First-principles data

Compound & Case & Method & Remark & Result \\
\hline
bare TiN(100) surface & bis(tert-butylimido)bis(dimethylamido)molybdenum adsorbed on a full inhibitor layer of acetic acid (bound by AcOH → C2H3O2* + ½ H2; 5.6 per nm²), less one molecule per cell,, 1.78 nm² supercell, gas pressure 10 Pa & transition-state theory on optB88-vdW//r²SCAN+rVV10 & not checked against measurements; with estimated vibrations & log10 of the equilibrium fractional coverage of the molecular (non-dissociated) precursor state at 250 °C, ignoring its reactions -3.3 \\
bare Ru(0001) & trichloro(cyclopentadienyl)hafnium adsorbed on a full inhibitor layer of acetylacetone (enol) (bound by Hacac → C5H7O2* + ½ H2; 2.5 per nm²), less one molecule per cell,, 1.57 nm² cell, gas at 10 Pa & transition-state theory on r²SCAN+rVV10 & not checked against measurements; with estimated vibrations & log10 of the equilibrium fractional coverage of the molecular (non-dissociated) precursor state at 250 °C, ignoring its reactions -2.1 \\
amorphous HfO2 with 6.7 OH/nm² & H2 adsorbed on a full inhibitor layer of (dimethylamino)trimethylsilane (bound by SiMe3(NMe2) + H* → SiC3H9* + C2H7N; 2.5 per nm²), 1.19 nm² supercell, gas pressure 10 Pa & transition-state theory on optB88-vdW//r²SCAN+rVV10 & r2SCAN+rVV10 missed its lab check on layers' densities and losses; one patch of a glass that a learned potential made & log10 of the equilibrium fractional coverage of the molecular (non-dissociated) precursor state at 250 °C, ignoring its reactions -7.4 \\
amorphous SiO2 with 4.1 Si-CH3 per nm² & tricarbonyl(trimethylenemethane)ruthenium adsorbed, 1.45 nm² cell, gas at 10 Pa & transition-state theory on HSE06-D3(BJ)//r²SCAN+rVV10 & not checked against measurements; one patch of a glass that a learned potential made; the slab may have a lower form & log10 of the equilibrium fractional coverage of the molecular (non-dissociated) precursor state at 250 °C, ignoring its reactions -7.7 \\
bare Mo(110) & bis(acetylacetonato)dioxomolybdenum adsorbed on a full inhibitor layer of aniline (bound by aniline → C6H6N* + ½ H2; 2.6 per nm²), less one molecule per cell,, 1.54 nm² cell, gas at 10 Pa & transition-state theory on optB88-vdW//r²SCAN+rVV10 & not checked against measurements; with estimated vibrations & log10 of the equilibrium fractional coverage of the molecular (non-dissociated) precursor state at 250 °C, ignoring its reactions 0.0 \\
bare W(110) & MoO2Cl2 adsorbed on a full inhibitor layer of butanal (bound by butanal → C4H7O* + ½ H2; 4.0 per nm²), less one molecule per cell,, 1.48 nm² cell, gas at 10 Pa & transition-state theory on r²SCAN+rVV10 & not checked against measurements; with estimated vibrations & log10 of the equilibrium fractional coverage of the molecular (non-dissociated) precursor state at 400 °C, ignoring its reactions 0.0 \\
amorphous Si3N4 with 4.3 NH2 and 4.3 NH per nm² & bis(cyclopentadienyl)ruthenium adsorbed on a full inhibitor layer of butanal (bound by butanal → C4H8O*; 0.9 per nm²), 1.16 nm² cell, gas at 10 Pa & transition-state theory on optB88-vdW//r²SCAN+rVV10 & not checked against measurements; one patch of a glass that a learned potential made; the slab has a lower form; with estimated vibrations & log10 of the equilibrium fractional coverage of the molecular (non-dissociated) precursor state at 250 °C, ignoring its reactions -3.0 \\
Cu(111) (clean surface) & HfCl4 adsorbed on a full inhibitor layer of pivalic acid (bound by tBuCOOH → C5H9O2* + ½ H2; 3.4 per nm²), 1.48 nm² supercell, gas pressure 10 Pa & transition-state theory on rev-vdW-DF2//r²SCAN+rVV10 & not checked against measurements; with estimated vibrations & log10 of the equilibrium fractional coverage of the molecular (non-dissociated) precursor state at 250 °C, ignoring its reactions -10.5 \\
amorphous Al2O3 with 7.2 OH/nm² & tetrakis(dimethylamido)hafnium adsorbed on a full inhibitor layer of bis(dimethylamino)dimethylsilane (bound by SiMe2(NMe2)2 + H* → SiC4H12N* + C2H7N; 1.8 per nm²), less one molecule per cell,, 1.11 nm² supercell, gas pressure 10 Pa & transition-state theory on ωB97M-V//r²SCAN+rVV10 & not checked against measurements; crowded by its periodic images; one patch of a glass that a learned potential made; the slab has a lower form; with estimated vibrations & log10 of the equilibrium fractional coverage of the molecular (non-dissociated) precursor state at 250 °C, ignoring its reactions -3.9 \\
Co(0001) (clean surface) & MoO2Cl2 adsorbed on a full inhibitor layer of aniline (bound by aniline → C6H6N* + ½ H2; 2.0 per nm²), less one molecule per cell,, 1.47 nm² supercell, gas pressure 10 Pa & transition-state theory on r²SCAN+rVV10 & not checked against measurements; with estimated vibrations & log10 of the equilibrium fractional coverage of the molecular (non-dissociated) precursor state at 400 °C, ignoring its reactions 0.0 \\